Formula, Space group, System, Functional, Remark, Result
ordered AlP0.5As0.5, R3m, "(11-20) facet, 3.9 Å thick film", DFT-r2SCAN, doubtful: it includes the strain energy of another functional's geometry, surface energy 0.75 J/m²
Hf2 Mo1 N6 Ti3, Cm, -, DFT-r2SCAN, -, density of states within about 0.4 eV of the Fermi level 0.394 states/eV per atom
L10 NiFe, P4/mmm, "(110) surface, 10.5 Å film", PW91, -, work function 4.42 eV
Al4 Cu1 Rh1, I422, "neutral Al-on-Cu antisite defect, 24-atom supercell", DFT-PBE, -, mean outward shift of the defect site's first shell of neighbours 0.074 Å; largest shift of a host atom 0.123 Å